Simulation summary

Ca2HfVSb4 [P2/m] / HSE06 / enthalpy of formation: -0.73 eV atom⁻¹
ZrSc7Sb4 [I-42m] / HSE06 / enthalpy of formation: -0.90 eV atom⁻¹
Au2ZnAsS4 [I-42m] / rev-vdW-DF2 (remark: doubtful: it includes the strain energy of another functional's geometry) / enthalpy of formation: -0.11 eV atom⁻¹
NaSbO2 [C2/c] / TPSS (remark: doubtful: it includes the strain energy of another functional's geometry) / enthalpy of formation: -1.56 eV atom⁻¹
ZrTiW [Imma] / r2SCAN / enthalpy of formation: 0.01 eV atom⁻¹
Ta2Nb2CN [Imm2] / PET-OMat-S (machine-learned potential) / enthalpy of formation: -0.64 eV atom⁻¹
LaCu4Zn2 [I4/mmm] / r²SCAN+rVV10 / enthalpy of formation: -0.20 eV atom⁻¹
MgCaZn3Te5 [Imm2] / HSE06 (remark: doubtful: it includes the strain energy of another functional's geometry) / enthalpy of formation: -0.86 eV atom⁻¹